Within GGA-PBEsol, ordered Ge0.5Si0.5O2(100) [P-421m, No. 113] (8.6 Å thick film) is found to have a surface formation energy of 1.2 J m⁻².

The (001) surface of tungsten molybdenum silicide (WMo2Si6) [C222, No. 21] (13.2 Å thick film) was studied in GGA-PBE (remark: doubtful: it includes the strain energy of another functional's geometry), where its surface formation energy equals 1.9 J m⁻².